DFT results

the gas-phase ion-pair formation e⁻ + ScFCl2 → ScCl2⁺ + F⁻ + e⁻ was studied in PBE0-D3(BJ)//ωB97X-D3(BJ) (remark: not checked against measurements), where its 0 K thermochemical threshold energy equals 10.48 eV.